Simulation summary

When Ta5 W1 (P4/mmm) is calculated with r2SCAN, the product of resistivity and electron mean free path along the c direction is 9.492 10⁻¹⁶ Ω m².
When Hf2Zr3Rh (R-3m) is calculated with r2SCAN, the product of resistivity and electron mean free path along the c direction is 10.64 10⁻¹⁶ Ω m².
When Ge1 Pd3 Si2 (P4/mmm) is calculated with PBEsol, the product of resistivity and electron mean free path along the c direction is 12.10 10⁻¹⁶ Ω m².
When Mo4Ag (I4/m) is calculated with PBEsol, the product of resistivity and electron mean free path along the c direction is 8.053 10⁻¹⁶ Ω m², the Poisson's ratio (Hill) is 0.365, the longitudinal sound speed in the polycrystalline material is 5.602 km/s, the transverse acoustic velocity v$_{T}$ in polycrystalline form is 2.582 km/s and the elastic Debye temperature θ$_{D}$ is 346.3 K.